crystal; system; method; remark; result
AlH(CH3)2 adsorbed on Al-terminated RuAl(100) precovered with 1.9 dmbd per nm²; 1.61 nm² cell, dmbd: 2,3-dimethylbutadiene; r²SCAN+rVV10//rev-vdW-DF2; the same calculation in rev-vdW-DF2 missed its lab check on clean surfaces; ΔE_ads (negative for stable adsorption) -2.02 eV
EtSH adsorbed on β-Si3N4(0001) with 6.0 Cl and 6.0 NH per nm²; adsorbed as the whole molecule, 0.67 per square nanometre; ωB97M-V//r²SCAN+rVV10; not checked against measurements; binding energy to the surface (negative if bound) -0.31 eV